Computed values

PBE predicts that Co$_5$PtFeMn (Pmmm) has a DOS within ~0.2 eV of E$_F$ of 1.138 states/eV per atom, a degree of spin polarisation around E$_F$ of -52.14 % and a maximum atom-resolved spin moment of 3.029 μ_B. LDA (VWN) predicts that Cd$_2$NF (P$\bar{3}$m1) has a DOS within ~0.2 eV of E$_F$ of 0.214 states/eV per atom and a mean magnitude of the group velocity on the Fermi surface of 2.079 10⁵ m/s. PBE predicts that Al$_5$InSb$_6$ (P31m) (-1.2% biaxial strain in the (10-10) plane) has an electron effective mass of 0.15 mₑ. PBEsol predicts that Co$_2$NiTe$_4$ (Fd$\bar{3}$m) has a volume of 20.3 Å3/atom. PBEsol gives AlGaNAs (P3m1) a DOS within ~0.2 eV of E$_F$ of 0.134 states/eV per atom and a mean magnitude of the group velocity on the Fermi surface of 4.151 10⁵ m/s. PBEsol gives AlGaAg$_2$S$_4$ (Ama2) a computed energy gap of 0.00 eV. PBE gives NbTaCN (P$\bar{6}$) (-0.75% biaxial strain in the (11-20) plane) a perpendicular strain ε$_⊥$ along the (11$\bar{2}$0) normal of 0.603 %. PBE predicts that Os$_2$LiK$_2$O$_6$ (R$\bar{3}$) (-2.4% uniaxial strain along [0001], other dimensions held) has a nearest-neighbor distance averaged over all atoms of 2.152 Å, a shortest O–X distance (X in the first shell) of 1.998 Å and a longest O–X distance (X = first-shell neighbor) of 2.007 Å.